compound; symmetry; system; functional; result
orthorhombic Rh3SbTe2; Cmcm, orthorhombic; (010) surface plane; RPBE; DFT (RPBE) adsorption energy for H* -0.18 eV
Nb4W2AgBi; Cmcm; -; DFT (r2SCAN); ΔHf 0.06 eV/atom
tetragonal HfGeO4; I41/a, tetragonal; H_i; r2SCAN, against HSE06's band edges; "depth of the donor charge transition level from the CBM 1.87 eV; acceptor level above the VBM 4.34 eV; deepest defect transition level, from the nearer of the VBM and CBM 1.87 eV; formation energy of interstitial H⁺ with the Fermi level at the valence band maximum (H2 gas reference) -1.64 eV"
monoclinic Zr3O3N2; C2, monoclinic; (010) surface plane; DFT (r2SCAN); E_surf 1.25 J/m²